Hf6IrPt2 (I4/mmm); r²SCAN; mean atomic volume 19 Å^3/atom